crystal; theory; remark; log10 of the forward rate coefficient in s⁻¹ per surface site at 200 °C, for unit coverages of the reactants; log10 of the forward rate coefficient in s⁻¹ per surface site at 300 °C, for unit coverages of the reactants; log10 of the forward rate coefficient in s⁻¹ per surface site at 400 °C, for unit coverages of the reactants; log10(k_rev/s⁻¹) at 300 °C, per site at unit coverages
reaction MoCp2Cl2* + BH2* → MoCp2Cl* + BH2Cl* on Mo(110); harmonic transition-state theory on RPBE//rev-vdW-DF2; the barrier may be far too high, as the path may not begin at the reactant's lowest pose; -4.5; -1.5; 0.7; -15.4
conversion of adsorbed CH3C(C)CHC(C)CH3 and adsorbed oxygen into adsorbed CH3C(C)CHC(C)CH2 and adsorbed OH on Ru(0001); harmonic transition-state theory on rev-vdW-DF2; "this method missed its lab check on barriers; the barrier may be too low, as DFT didn't follow the whole path"; -3.7; -0.8; 1.3; 6.0